DFT results

Q: What does r2SCAN meta-GGA give for BiRhSe [P213, #198]?
A: The maximum thickness-shear-mode (TSM) coupling coefficient k² is 0.2 %, the thin-film piezo coefficient e31f (max.) is 0.25 C m⁻² and the maximum piezoelectric energy-harvesting figure of merit (FOM) is 0.2 GPa.

Q: What does r2SCAN + spin-orbit coupling give for mobile electrons in ordered ZnSn0.5Si0.5As2 [I-4, #82]?
A: The largest ratio of power factor to scattering time at 300 K is 9.2 ×10¹⁰ W/(m K² s), the largest ratio of power factor to scattering time at 600 K is 35 ×10¹⁰ W/(m K² s) and the largest ratio of power factor to scattering time at 900 K is 68 ×10¹⁰ W/(m K² s).

Q: What does r2SCAN meta-GGA give for InGa3O6 [P-1] (at 300 K)?
A: The lattice thermal conductivity (κl) along [100] is 15 W m⁻¹ K⁻¹, the b-direction phonon thermal conductivity kph is 9.5 W m⁻¹ K⁻¹ and the c-axis lattice thermal conductivity is 12 W m⁻¹ K⁻¹.

Q: What does r2SCAN+rVV10 give for KSrPS4 [Pnma, #62]?
A: The mean on-site interatomic force constant (IFC) for K is 22 N/m, the mean on-site interatomic force constant (IFC) for Sr is 76 N/m, the mean on-site interatomic force constant (IFC) for P is 388 N/m and the mean on-site interatomic force constant (IFC) for S is 141 N/m.